compound & space group & system & method & remark & result \\
\hline
Cu3Ag3Al2 & P-62m & on the lattice of Au3Ag3Al2 & BEEF-vdW & - & calculated band gap 0.00 eV \\
Sr$_{2}$CuZn & R3m & - & r²SCAN & - & wavenumber of the lowest-lying optical phonon at the Brillouin zone centre (negative if imaginary) 63.72 1/cm \\
NbMoSeTe$_{3}$ & P3m1 & (0001) in-plane biaxial strain of -1.5% & optB86b-vdW & doubtful: a missing or small moment may come from starting with too little spin, or none & magnetic moment 0.00 μB/atom \\
HfZn$_{3}$Ga$_{3}$ & R$\bar{3}$m & - & PBEsol & - & C33 156.9 GPa; C44 36.71 GPa; Poisson's ratio (Hill) 0.259; isotropic aggregate V$_{P}$ 4.441 km/s; S-wave velocity of the polycrystalline material 2.534 km/s; Debye temperature from elastic constants 323.4 K \\
In$_{2}$CO & P$\bar{4}$m2 & - & PBEsol & doubtful: two programs disagree under PBEsol & mean phonon thermal conductivity κ$_{ph}$ at a temperature of 300 K 41.62 W m⁻¹ K⁻¹; phonon thermal conductivity along the c-axis at 300 K 31.68 W m⁻¹ K⁻¹; directionally averaged lattice thermal conductivity at 300 K without isotope scattering 41.94 W m⁻¹ K⁻¹ \\
Ti$_{2}$Al$_{3}$ & P4/m & - & PET-MAD-S 1.6 (machine-learned potential) & - & formation energy -0.47 eV/atom \\
Pt3C & R-3c & - & r²SCAN & - & electronic DOS in a window of about ±0.4 eV centered on the Fermi energy 0.447 states/eV per atom \\
RbTaF6 & Fm-3m & +2% uniaxial strain along [001] & r2SCAN+D3(BJ)-ATM & - & strain energy 1.104 meV atom⁻¹; uniaxial tensile stress (negative in compression) 0.632 GPa \\
Mg$_{2}$Y$_{3}$Zn & P$\bar{3}$m1 & - & PBEsol & - & resistivity ρ at 300 K 75.5 μΩ·cm \\
CrFeF6 & R-3 & - & CHGNet 0.3.0 (machine-learned potential) & not the ground state & polycrystalline shear modulus in the Voigt-Reuss-Hill approximation 27.90 GPa; E$_{VRH}$ 66.39 GPa; ω$_{max}$(Γ) of the simulation cell 510.6 1/cm; alloy formation enthalpy from the R$\bar{3}$c parent compounds CrF$_{3}$ and FeF$_{3}$ -5.436 meV atom⁻¹; Poisson's ratio (Hill) 0.190; isotropic aggregate V$_{P}$ 4.551 km/s \\
TiNi$_{2}$Si$_{2}$ & I4/mmm & - & LDA & - & volume per atom 12.4 Å³ per atom \\
NbPt$_{2}$ & Immm & - & PET-OMat-S (machine-learned potential) & without LO-TO splitting & maximum zone-center phonon frequency (no LO-TO splitting) 185 1/cm \\